{"compound": "rocksalt SnTe", "method": "DFT-r2SCAN", "elastic stiffness c66 [GPa]": 18.2}
{"compound": "sillenite-type Bi12SiO20", "method": "DFT-r2SCAN", "elastic stiffness c66 [GPa]": 22.8}
{"compound": "catangasite (TaGa3Ca3Si2O14)", "method": "DFT-r2SCAN", "elastic stiffness c66 [GPa]": 41.0, "observed": "C66 = 44.2 GPa (langasite type, single crystal, 298 K, resonance-antiresonance)"}
{"compound": "fcc Ir", "space_group": "Fm-3m", "method": "DFT-r2SCAN", "elastic stiffness c66 [GPa]": 278}